We ran r2SCAN on GaIn$_3$N$_4$ in Pm$\bar{3}$m and found that its isotropic shear modulus μ (Hill approximation) is 112.2 GPa, its Hill-averaged Young's modulus is 282.4 GPa, its second-order elastic constant C$_{11}$ is 299.2 GPa, its second-order elastic constant C$_{12}$ is 142.2 GPa, its second-order elastic constant C$_{44}$ is 142.7 GPa and its VRH Poisson's ratio is 0.258.
We ran PBE on Fe$_{16}$Zr$_6$Si$_7$ in Fm$\bar{3}$m and found that its E$_f$ is -0.6 eV atom⁻¹.
We ran r²SCAN+D4 on Al$_4$AsN$_3$ in Cm and found that its mean atomic volume is 13 Å^3/atom.
When Ca$_2$BaS$_3$ in P$\bar{3}$m1 is calculated with PBEsol, the mean atomic volume is 25 Å^3/atom.